- AlZr2As (space group Amm2): r2SCAN L* 74, a* value 0.00, CIELAB yellow-blue coordinate b* 4, C* (CIELAB color) 4
- Ni2F5 (space group C2/m): r2SCAN+U L* 46, a* value 12, CIELAB yellow-blue coordinate b* 27, C* (CIELAB color) 29
- Pd3YGe2 (space group P6_3/mmc): r2SCAN L* 79, a* value 4, CIELAB yellow-blue coordinate b* 15, C* (CIELAB color) 16
- NiRuZnSn (space group F-43m): r2SCAN L* 73, a* value 5, CIELAB yellow-blue coordinate b* 2, C* (CIELAB color) 6
- FeMnCr6 (space group P4/mmm): r2SCAN L* 78, a* value 0.00, CIELAB yellow-blue coordinate b* 0.00, C* (CIELAB color) 0.00
- Ni5P2 (space group Ibam): r2SCAN L* 79, a* value -1, CIELAB yellow-blue coordinate b* 9, C* (CIELAB color) 9
- V2CS (space group R-3m): r2SCAN L* 76, a* value -1, CIELAB yellow-blue coordinate b* 7, C* (CIELAB color) 7
- Al5PdRh4 (space group P4/mmm): r2SCAN L* 75, a* value 1, CIELAB yellow-blue coordinate b* 10, C* (CIELAB color) 11
- Bi2LaO4Te (space group P4/mmm): r2SCAN L* 46, a* value -2, CIELAB yellow-blue coordinate b* -14, C* (CIELAB color) 14
- W6MoCr (space group Cmmm): r2SCAN L* 79, a* value 0.00, CIELAB yellow-blue coordinate b* 0.00, C* (CIELAB color) 0.00
- MnNi2PdN (space group P4/mmm): r2SCAN L* 75, a* value 2, CIELAB yellow-blue coordinate b* 4, C* (CIELAB color) 5
- Au2Pt7Y3 (space group R-3m): r2SCAN L* 82, a* value -1, CIELAB yellow-blue coordinate b* 0.00, C* (CIELAB color) 1